Calculated properties

With HSE06+SOC, we obtain for the InxGa1−xSb (x = 0.0625)/AlxGa1−xSb (x = 0.25) heterojunction, (001) orientation, at the in-plane lattice constant of GaSb a conduction band offset (Al0.25Ga0.75Sb relative to In0.0625Ga0.9375Sb) of 0.247 eV, a valence band offset (In0.0625Ga0.9375Sb relative to Al0.25Ga0.75Sb) of 0.134 eV, a computed E_g(In0.0625Ga0.9375Sb) of 0.499 eV and a computed E_g(Al0.25Ga0.75Sb) of 0.880 eV.